First-principles data

| Formula | Space group | Method | Result |
|---|---|---|---|
| Au8 Mg3 | C2/m | r2SCAN | elastic constant C44 49.9 GPa; elastic constant C55 31.3 GPa; elastic constant C66 46.0 GPa; elastic constant C15 -6.9 GPa; elastic constant C25 -2.0 GPa; elastic constant C35 8.1 GPa |
| Ca2 Ni1 Rh2 | Immm | r2SCAN | elastic constant C44 24.7 GPa; elastic constant C55 23.3 GPa; elastic constant C66 47.7 GPa |
| Pd3 Si2 Sr2 | C2/m | r2SCAN | elastic constant C46 -2.1 GPa |
| alpha-ZrNI | - | r2SCAN+rVV10 | elastic constant C11 160 GPa; elastic constant C12 47.0 GPa; elastic constant C13 12.6 GPa; elastic constant C22 141 GPa; elastic constant C23 13.4 GPa; elastic constant C33 34.3 GPa |
| N1 Sc3 Zn1 | Cmmm | r2SCAN | elastic constant C11 204 GPa; elastic constant C12 30.2 GPa; elastic constant C13 56.0 GPa; elastic constant C22 199 GPa; elastic constant C23 61.4 GPa; elastic constant C33 212 GPa |
| C₂₀H₂₀I₂N₈ | P-1 | r2SCAN+rVV10 | elastic constant C11 27.1 GPa; elastic constant C12 15.4 GPa; elastic constant C13 18.7 GPa; elastic constant C22 17.9 GPa; elastic constant C23 10.7 GPa; elastic constant C33 25.2 GPa |
| La1 Mg1 O1 Y2 | P4/mmm | r2SCAN | elastic constant C11 103 GPa; elastic constant C12 56.9 GPa; elastic constant C13 34.9 GPa; elastic constant C33 127 GPa; elastic constant C44 42.5 GPa; elastic constant C66 51.7 GPa |
| N4 Sc4 Zr1 | I4/m | r2SCAN | elastic constant C16 -9.8 GPa |
| Mn1 Pt7 Si2 | I4/mmm | r2SCAN | elastic constant C11 314 GPa; elastic constant C12 199 GPa; elastic constant C13 168 GPa; elastic constant C33 314 GPa; elastic constant C44 69.5 GPa; elastic constant C66 130 GPa |
| Co4 Hf2 Si4 Zr1 | Immm | r2SCAN | elastic constant C44 120 GPa; elastic constant C55 134 GPa; elastic constant C66 147 GPa |
| CoSF | P2/m | r2SCAN | elastic constant C11 171 GPa; elastic constant C12 67.1 GPa; elastic constant C13 54.4 GPa; elastic constant C22 220 GPa; elastic constant C23 51.8 GPa; elastic constant C33 144 GPa |
| Y2Pt9Ge | P4/mmm | r2SCAN | elastic constant C11 248 GPa; elastic constant C12 170 GPa; elastic constant C13 170 GPa; elastic constant C33 264 GPa; elastic constant C44 82.3 GPa; elastic constant C66 75.6 GPa |
| B1 Ge2 Zr6 | P-62m | r2SCAN | elastic constant C11 238 GPa; elastic constant C12 77.3 GPa; elastic constant C13 81.3 GPa; elastic constant C33 218 GPa; elastic constant C44 91.9 GPa |
| Ca1 Cl6 Na1 Sc1 | P-31c | r2SCAN+rVV10 | elastic constant C11 48.0 GPa; elastic constant C12 23.9 GPa; elastic constant C13 15.6 GPa; elastic constant C33 30.7 GPa; elastic constant C44 12.2 GPa; elastic constant C15 1.5 GPa |
| Cl4 Co1 Na2 | Pnma | r2SCAN+U | elastic constant C11 25.1 GPa; elastic constant C12 13.4 GPa; elastic constant C13 14.3 GPa; elastic constant C22 26.6 GPa; elastic constant C23 14.8 GPa; elastic constant C33 41.0 GPa |
| β-TeO₂ | - | r2SCAN+rVV10 | elastic constant C44 19.6 GPa; elastic constant C55 13.5 GPa; elastic constant C66 13.7 GPa |